DFT results

| Formula | Space group | Theory | Result |
|---|---|---|---|
| Mg2Ir2Si (magnesium iridium silicide) | C2/c | r²SCAN | bare intraband plasma frequency ħω_p 2.14 eV; lowest unscreened intraband plasma energy over electric-field directions 1.74 eV; lowest-energy plasmon 18.89 eV; solar absorptance of an opaque sample 48 %; daylight transmission at 10 nm thickness 31 %; width of the photon-energy range with hyperbolic dispersion 0.00 eV |
| Fe2IrSi (iron iridium silicide) | Immm | r²SCAN | bare intraband plasma frequency ħω_p 5.46 eV; lowest unscreened intraband plasma energy over electric-field directions 4.30 eV; lowest-energy plasmon 21.21 eV; solar absorptance of an opaque sample 44 %; daylight transmission at 10 nm thickness 25 %; width of the photon-energy range with hyperbolic dispersion 0.00 eV |
| TaPd5Al4 intermetallic | P4/mmm | r²SCAN | bare intraband plasma frequency ħω_p 6.72 eV; lowest unscreened intraband plasma energy over electric-field directions 5.83 eV; lowest-energy plasmon 17.74 eV; localised surface plasmon Q factor (−ε_1/ε_2) for 633 nm light 1.0; solar absorptance of an opaque sample 31 %; daylight transmission at 10 nm thickness 53 % |
| Ba2CuO4 (barium copper oxide) | I4/mmm | r²SCAN | bare intraband plasma frequency ħω_p 3.08 eV; lowest unscreened intraband plasma energy over electric-field directions 0.77 eV; lowest-energy plasmon 3.20 eV; transparency bandwidth above the plasmon resonance 2.82 eV; solar absorptance of an opaque sample 58 %; daylight transmission at 10 nm thickness 55 % |
| ScCoIr2B (scandium cobalt iridium boride) | P4/mmm | r²SCAN | bare intraband plasma frequency ħω_p 3.49 eV; lowest unscreened intraband plasma energy over electric-field directions 2.74 eV; lowest-energy plasmon 15.11 eV; solar absorptance of an opaque sample 51 %; daylight transmission at 10 nm thickness 19 %; width of the photon-energy range with hyperbolic dispersion 0.18 eV |
| ScRu3C (scandium ruthenium carbide) | Pm-3m | r²SCAN | bare intraband plasma frequency ħω_p 4.36 eV; lowest-energy plasmon 10.12 eV; solar absorptance of an opaque sample 49 %; daylight transmission at 10 nm thickness 20 %; interband ε_2 averaged over 800–2500 nm 21 |
| Ba3Cu6Ga5 intermetallic | Immm | r²SCAN | bare intraband plasma frequency ħω_p 3.54 eV; lowest unscreened intraband plasma energy over electric-field directions 2.64 eV; lowest-energy plasmon 11.09 eV; localised surface plasmon Q factor (−ε_1/ε_2) for 633 nm light 0.47; solar absorptance of an opaque sample 37 %; daylight transmission at 10 nm thickness 34 % |
| AuTiS2 (gold titanium sulfide) | R-3m | r²SCAN | bare intraband plasma frequency ħω_p 3.73 eV; lowest unscreened intraband plasma energy over electric-field directions 3.60 eV; lowest-energy plasmon 19.40 eV; interband transition threshold 0.54 eV; solar absorptance of an opaque sample 62 %; daylight transmission at 10 nm thickness 47 % |